Zr5Rh (P4/mmm)
functional: r²SCAN
imaginary part of the dielectric constant due to interband transitions at 0.5 eV: 111
imaginary part of the dielectric constant due to interband transitions at 0.75 eV: 78
imaginary part of the dielectric constant due to interband transitions at 1 eV: 43
imaginary part of the dielectric constant due to interband transitions at 1.25 eV: 29
imaginary part of the dielectric constant due to interband transitions at 1.5 eV: 24
imaginary part of the dielectric constant due to interband transitions at 2 eV: 22

Ba4Rh3C5 (C2/m)
functional: r²SCAN
imaginary part of the dielectric constant due to interband transitions at 3 eV: 8.1
imaginary part of the dielectric constant due to interband transitions at 5 eV: 4.0

SrRh3Si7 (R-3c)
functional: r²SCAN
imaginary part of the dielectric constant due to interband transitions at 0.5 eV: 33
imaginary part of the dielectric constant due to interband transitions at 0.75 eV: 20
imaginary part of the dielectric constant due to interband transitions at 1 eV: 14
imaginary part of the dielectric constant due to interband transitions at 1.25 eV: 18
imaginary part of the dielectric constant due to interband transitions at 1.5 eV: 22
imaginary part of the dielectric constant due to interband transitions at 2 eV: 16

Y2Co2AlSn3 (Cm)
functional: r²SCAN
imaginary part of the dielectric constant due to interband transitions at 0.5 eV: 20
imaginary part of the dielectric constant due to interband transitions at 0.75 eV: 18
imaginary part of the dielectric constant due to interband transitions at 1 eV: 22
imaginary part of the dielectric constant due to interband transitions at 1.25 eV: 29
imaginary part of the dielectric constant due to interband transitions at 1.5 eV: 29
imaginary part of the dielectric constant due to interband transitions at 2 eV: 21

PrOsPO (P4/nmm)
functional: r²SCAN
imaginary part of the dielectric constant due to interband transitions at 3 eV: 8.6
imaginary part of the dielectric constant due to interband transitions at 5 eV: 4.1

Zr3CN2 (Immm)
functional: r²SCAN
imaginary part of the dielectric constant due to interband transitions at 0.5 eV: 44
imaginary part of the dielectric constant due to interband transitions at 0.75 eV: 11
imaginary part of the dielectric constant due to interband transitions at 1 eV: 12
imaginary part of the dielectric constant due to interband transitions at 1.25 eV: 4.5
imaginary part of the dielectric constant due to interband transitions at 1.5 eV: 2.2
imaginary part of the dielectric constant due to interband transitions at 2 eV: 1.8

Pd12Al3Bi (P4/mmm)
functional: r²SCAN
imaginary part of the dielectric constant due to interband transitions at 0.5 eV: 52
imaginary part of the dielectric constant due to interband transitions at 0.75 eV: 37
imaginary part of the dielectric constant due to interband transitions at 1 eV: 31
imaginary part of the dielectric constant due to interband transitions at 1.25 eV: 39
imaginary part of the dielectric constant due to interband transitions at 1.5 eV: 42
imaginary part of the dielectric constant due to interband transitions at 2 eV: 29

ScTi2Ni4Ge4 (Immm)
functional: r²SCAN
imaginary part of the dielectric constant due to interband transitions at 3 eV: 15
imaginary part of the dielectric constant due to interband transitions at 5 eV: 9.4

Hf4ZrMo (C2/m)
functional: r²SCAN
imaginary part of the dielectric constant due to interband transitions at 3 eV: 16
imaginary part of the dielectric constant due to interband transitions at 5 eV: 9.4

ScPt2In2 (Pmmn)
functional: r²SCAN
imaginary part of the dielectric constant due to interband transitions at 0.5 eV: 75
imaginary part of the dielectric constant due to interband transitions at 0.75 eV: 39
imaginary part of the dielectric constant due to interband transitions at 1 eV: 21
imaginary part of the dielectric constant due to interband transitions at 1.25 eV: 16
imaginary part of the dielectric constant due to interband transitions at 1.5 eV: 17
imaginary part of the dielectric constant due to interband transitions at 2 eV: 18

YAg3 (Pmmn)
functional: r²SCAN
imaginary part of the dielectric constant due to interband transitions at 0.5 eV: 87
imaginary part of the dielectric constant due to interband transitions at 0.75 eV: 53
imaginary part of the dielectric constant due to interband transitions at 1 eV: 30
imaginary part of the dielectric constant due to interband transitions at 1.25 eV: 22
imaginary part of the dielectric constant due to interband transitions at 1.5 eV: 15
imaginary part of the dielectric constant due to interband transitions at 2 eV: 12

Mn3Ru4Ga (Pmmm)
functional: r²SCAN
imaginary part of the dielectric constant due to interband transitions at 3 eV: 24
imaginary part of the dielectric constant due to interband transitions at 5 eV: 9.1

Ca2InSn3 (Cmmm)
functional: r²SCAN
imaginary part of the dielectric constant due to interband transitions at 3 eV: 8.6
imaginary part of the dielectric constant due to interband transitions at 5 eV: 4.8

La2Pd2Sn (Immm)
functional: r²SCAN
imaginary part of the dielectric constant due to interband transitions at 0.5 eV: 40
imaginary part of the dielectric constant due to interband transitions at 0.75 eV: 28
imaginary part of the dielectric constant due to interband transitions at 1 eV: 28
imaginary part of the dielectric constant due to interband transitions at 1.25 eV: 29
imaginary part of the dielectric constant due to interband transitions at 1.5 eV: 25
imaginary part of the dielectric constant due to interband transitions at 2 eV: 18

CaAgSn2 (P4/mmm)
functional: r²SCAN
imaginary part of the dielectric constant due to interband transitions at 0.5 eV: 68
imaginary part of the dielectric constant due to interband transitions at 0.75 eV: 66
imaginary part of the dielectric constant due to interband transitions at 1 eV: 33
imaginary part of the dielectric constant due to interband transitions at 1.25 eV: 25
imaginary part of the dielectric constant due to interband transitions at 1.5 eV: 19
imaginary part of the dielectric constant due to interband transitions at 2 eV: 15

Y2MgAl2 (Cmmm)
functional: r²SCAN
imaginary part of the dielectric constant due to interband transitions at 0.5 eV: 28
imaginary part of the dielectric constant due to interband transitions at 0.75 eV: 17
imaginary part of the dielectric constant due to interband transitions at 1 eV: 21
imaginary part of the dielectric constant due to interband transitions at 1.25 eV: 25
imaginary part of the dielectric constant due to interband transitions at 1.5 eV: 29
imaginary part of the dielectric constant due to interband transitions at 2 eV: 18

Sc6Ir2Ga (Immm)
functional: r²SCAN
imaginary part of the dielectric constant due to interband transitions at 0.5 eV: 60
imaginary part of the dielectric constant due to interband transitions at 0.75 eV: 42
imaginary part of the dielectric constant due to interband transitions at 1 eV: 40
imaginary part of the dielectric constant due to interband transitions at 1.25 eV: 34
imaginary part of the dielectric constant due to interband transitions at 1.5 eV: 26
imaginary part of the dielectric constant due to interband transitions at 2 eV: 18

AlSnSe (R-3m)
functional: r2SCAN+rVV10
imaginary part of the dielectric constant due to interband transitions at 0.5 eV: 9.2
imaginary part of the dielectric constant due to interband transitions at 0.75 eV: 5.7
imaginary part of the dielectric constant due to interband transitions at 1 eV: 1.3
imaginary part of the dielectric constant due to interband transitions at 1.25 eV: 0.85
imaginary part of the dielectric constant due to interband transitions at 1.5 eV: 1.1
imaginary part of the dielectric constant due to interband transitions at 2 eV: 2.5

V2Rh5Pt5 (C2/m)
functional: r²SCAN
imaginary part of the dielectric constant due to interband transitions at 0.5 eV: 158
imaginary part of the dielectric constant due to interband transitions at 0.75 eV: 108
imaginary part of the dielectric constant due to interband transitions at 1 eV: 98
imaginary part of the dielectric constant due to interband transitions at 1.25 eV: 83
imaginary part of the dielectric constant due to interband transitions at 1.5 eV: 71
imaginary part of the dielectric constant due to interband transitions at 2 eV: 43

La3Ni7Au2 (R-3m)
functional: r²SCAN
imaginary part of the dielectric constant due to interband transitions at 0.5 eV: 80
imaginary part of the dielectric constant due to interband transitions at 0.75 eV: 48
imaginary part of the dielectric constant due to interband transitions at 1 eV: 46
imaginary part of the dielectric constant due to interband transitions at 1.25 eV: 39
imaginary part of the dielectric constant due to interband transitions at 1.5 eV: 30
imaginary part of the dielectric constant due to interband transitions at 2 eV: 22

Ti6RhAs2 (P-62m)
functional: r²SCAN
imaginary part of the dielectric constant due to interband transitions at 3 eV: 17
imaginary part of the dielectric constant due to interband transitions at 5 eV: 8.8

La2ZrTiIr2 (Ibam)
functional: r²SCAN
imaginary part of the dielectric constant due to interband transitions at 0.5 eV: 74
imaginary part of the dielectric constant due to interband transitions at 0.75 eV: 31
imaginary part of the dielectric constant due to interband transitions at 1 eV: 21
imaginary part of the dielectric constant due to interband transitions at 1.25 eV: 23
imaginary part of the dielectric constant due to interband transitions at 1.5 eV: 23
imaginary part of the dielectric constant due to interband transitions at 2 eV: 15

Ca3Pd4Sn2P2 (P-3m1)
functional: r²SCAN
imaginary part of the dielectric constant due to interband transitions at 0.5 eV: 14
imaginary part of the dielectric constant due to interband transitions at 0.75 eV: 10
imaginary part of the dielectric constant due to interband transitions at 1 eV: 10
imaginary part of the dielectric constant due to interband transitions at 1.25 eV: 6.7
imaginary part of the dielectric constant due to interband transitions at 1.5 eV: 4.5
imaginary part of the dielectric constant due to interband transitions at 2 eV: 16

YMgAl (Imma)
functional: r²SCAN
imaginary part of the dielectric constant due to interband transitions at 0.5 eV: 70
imaginary part of the dielectric constant due to interband transitions at 0.75 eV: 39
imaginary part of the dielectric constant due to interband transitions at 1 eV: 26
imaginary part of the dielectric constant due to interband transitions at 1.25 eV: 21
imaginary part of the dielectric constant due to interband transitions at 1.5 eV: 23
imaginary part of the dielectric constant due to interband transitions at 2 eV: 20

CaInGa (P-6m2)
functional: r²SCAN
imaginary part of the dielectric constant due to interband transitions at 0.5 eV: 6.0
imaginary part of the dielectric constant due to interband transitions at 0.75 eV: 5.1
imaginary part of the dielectric constant due to interband transitions at 1 eV: 6.2
imaginary part of the dielectric constant due to interband transitions at 1.25 eV: 19
imaginary part of the dielectric constant due to interband transitions at 1.5 eV: 26
imaginary part of the dielectric constant due to interband transitions at 2 eV: 56

MoFe3 (Fm-3m)
functional: r²SCAN
imaginary part of the dielectric constant due to interband transitions at 0.5 eV: 76
imaginary part of the dielectric constant due to interband transitions at 0.75 eV: 62
imaginary part of the dielectric constant due to interband transitions at 1 eV: 39
imaginary part of the dielectric constant due to interband transitions at 1.25 eV: 31
imaginary part of the dielectric constant due to interband transitions at 1.5 eV: 33
imaginary part of the dielectric constant due to interband transitions at 2 eV: 28

Cu12Sb4S13 (I-43m)
functional: r²SCAN
imaginary part of the dielectric constant due to interband transitions at 3 eV: 9.5
imaginary part of the dielectric constant due to interband transitions at 5 eV: 4.9

Zr6NiC4 (Cmcm)
functional: r²SCAN
imaginary part of the dielectric constant due to interband transitions at 3 eV: 13
imaginary part of the dielectric constant due to interband transitions at 5 eV: 9.1

BaAgAu4In2 (R-3m)
functional: r²SCAN
imaginary part of the dielectric constant due to interband transitions at 0.5 eV: 42
imaginary part of the dielectric constant due to interband transitions at 0.75 eV: 25
imaginary part of the dielectric constant due to interband transitions at 1 eV: 24
imaginary part of the dielectric constant due to interband transitions at 1.25 eV: 30
imaginary part of the dielectric constant due to interband transitions at 1.5 eV: 24
imaginary part of the dielectric constant due to interband transitions at 2 eV: 24

CuTi8N4 (C2/m)
functional: r²SCAN
imaginary part of the dielectric constant due to interband transitions at 0.5 eV: 58
imaginary part of the dielectric constant due to interband transitions at 0.75 eV: 41
imaginary part of the dielectric constant due to interband transitions at 1 eV: 36
imaginary part of the dielectric constant due to interband transitions at 1.25 eV: 28
imaginary part of the dielectric constant due to interband transitions at 1.5 eV: 25
imaginary part of the dielectric constant due to interband transitions at 2 eV: 17

Sr2NiCu3Sn4 (P-4m2)
functional: r²SCAN
imaginary part of the dielectric constant due to interband transitions at 0.5 eV: 59
imaginary part of the dielectric constant due to interband transitions at 0.75 eV: 39
imaginary part of the dielectric constant due to interband transitions at 1 eV: 23
imaginary part of the dielectric constant due to interband transitions at 1.25 eV: 30
imaginary part of the dielectric constant due to interband transitions at 1.5 eV: 16
imaginary part of the dielectric constant due to interband transitions at 2 eV: 8.9

ScMgAu2Si2 (P-6m2)
functional: r²SCAN
imaginary part of the dielectric constant due to interband transitions at 3 eV: 18
imaginary part of the dielectric constant due to interband transitions at 5 eV: 8.5